Within r²SCAN+rVV10, a shorted capacitor of monoclinic (P21/c) ZrO2 (001) between Ir(110) electrodes (8 cation planes thick, clamped to the polar phase's lattice, twofold axis a along the polar phase's long axis, fcc Ir strained to fit the film, abrupt single-domain model) (remark: not checked against measurements) is found to have an out-of-plane electric field in the film (magnitude) of 0.0 MV/cm. Within TASK on r²SCAN+rVV10 geometries, a RuAl(110)/FE-Hf0.5Zr0.5O2(001) (Pca2_1)/RuAl(110) junction at zero bias (short circuit) (8 cation planes thick, ordered alloy, CsCl-type RuAl strained to fit the film, abrupt single-domain model, polarization counted from cubic fluorite, with 1/2 O added and 1/2 H added for each outermost cation at its top interface, polarized toward the top interface) (remark: not checked against measurements) is found to have an out-of-plane electric field in the film (negative if it opposes the polarization) of 1.1 MV/cm. Within TASK on r²SCAN+rVV10 geometries, a shorted capacitor of polar (Pca21) Hf0.5Zr0.5O2 (001) on Ti-ended TiN(111) and under W(110) (8 cation planes thick, ordered alloy, rock-salt TiN and bcc W strained to fit the film, abrupt single-domain model, polarization counted from cubic fluorite, polarized away from the top interface) (remark: not checked against measurements; the film became distorted at an interface) is found to have an out-of-plane electric field in the film (negative if it opposes the polarization) of -6.6 MV/cm. a ferroelectric Pca2_1 Hf0.5Zr0.5O2(001) film sandwiched between Zr-terminated ZrB2(0001) electrodes under short-circuit conditions (8 cation planes thick, ordered alloy, AlB2-type ZrB2 strained to fit the film, abrupt single-domain model, polarization counted from cubic fluorite) was studied in LDA on r²SCAN+rVV10 geometries (remark: not checked against measurements; the film became distorted at an interface), where its out-of-plane electric field in the film (negative if it opposes the polarization) equals -3.4 MV/cm. Within LDA on r²SCAN+rVV10 geometries, a shorted capacitor of wurtzite Al0.67Sc0.33N (0001) between Mo(110) electrodes (8 cation planes thick, ordered alloy with zigzag chains of the rarer cation, at +1% biaxial strain, bcc Mo strained to fit the film, abrupt single-domain model) (remark: not checked against measurements) is found to have an out-of-plane electric field in the film (negative if it opposes the polarization) of 1.6 MV/cm. a shorted capacitor of tetragonal (P4mm) PbTiO3 (001) between Fe(001) electrodes (17 cation planes thick, ending in TiO2, bcc Fe strained to fit the film, abrupt single-domain model) was studied in LDA on r²SCAN+rVV10 geometries (remark: not checked against measurements; carriers spilled into the film in r2SCAN+rVV10, so barriers and fields reflect a pinned band edge, not the interface), where its out-of-plane electric field in the film (negative if it opposes the polarization) equals -1.5 MV/cm. the Mo/o-Hf0.5Zr0.5O2/Mo stack in short circuit ((001)-oriented Pca2_1 film, (110)-oriented metal) (8 cation planes thick, ordered alloy, bcc Mo strained to fit the film, abrupt single-domain model, polarization counted from cubic fluorite, with Zn in place of all the outermost cations and 1 O removed for each outermost cation at its top interface, polarized away from the top interface) was studied in LDA on r²SCAN+rVV10 geometries (remark: not checked against measurements), where its out-of-plane electric field in the film (negative if it opposes the polarization) equals -5.6 MV/cm. a short-circuited W(110)/wurtzite Ga0.67Sc0.33N(0001)/W(110) capacitor (8 cation planes thick, ordered alloy with zigzag chains of the rarer cation, bcc W strained to fit the film, single domain) was studied in PBEsol on r²SCAN+rVV10 geometries (remark: not checked against measurements; an interface reacted), where its out-of-plane electric field in the film (negative if it opposes the polarization) equals 3.4 MV/cm.